compound & symmetry & method & formation enthalpy [eV per atom] \\
\hline
ordered Cs₀.₅Rb₁.₅Se & P4̄m2 & r2SCAN+D3(BJ) & -1.28 \\